Calculated properties

HSEsol run on gallium oxide Ga2O3 (R3m), on the lattice of Al2O3 finished: computed lowest direct band-gap energy E_dir = 4.890 eV; vs experiment: unstrained Ga2O3 (β, C2/m): smallest direct gap 4.9 eV (ARPES)
HSE06@PBE run on ordered Ga0.375Al0.625N (Cm) finished: computed lowest direct band-gap energy E_dir = 4.594 eV
HSE06@PBE run on tungsten molybdenum oxide W2MoO9 (Cmmm), -1.5% biaxial strain in the (100) plane finished: computed lowest direct band-gap energy E_dir = 2.590 eV
WC run on Y2GeSiO7 (Cm), +2% biaxial strain in the (001) plane, other dimensions held finished: computed lowest direct band-gap energy E_dir = 4.245 eV
GW (G0W0@PBE) run on yttrium aluminum nitride YAlN2 (P4/mmm) finished: computed lowest direct band-gap energy E_dir = 0.828 eV
DFT (PBEsol) run on tantalum niobium oxide TaNbO5 (Pm), -2% biaxial strain in the (001) plane finished: computed lowest direct band-gap energy E_dir = 2.680 eV
HSE06@PBE run on LiAgP2S6 (C2), -0.5% biaxial strain in the (010) plane finished: computed lowest direct band-gap energy E_dir = 2.681 eV
DFT (PBEsol) run on Y3Si6N11 (P4bm) finished: computed lowest direct band-gap energy E_dir = 3.045 eV
DFT (PBE) run on Hf3TiO8 (C222) finished: computed lowest direct band-gap energy E_dir = 3.002 eV
HSE06@PBE run on gallium yttrium arsenide GaYAs2 (P3m1) finished: computed lowest direct band-gap energy E_dir = 0.818 eV
HSE06@PBE run on wurtzite H4NF, +2.25% shear strain between [1-100] and [0001] finished: computed lowest direct band-gap energy E_dir = 8.233 eV
WC run on SnSi7 (Amm2) (remark: doubtful: the gap is so narrow that the bands may be crossed or inverted) finished: computed lowest direct band-gap energy E_dir = 0.245 eV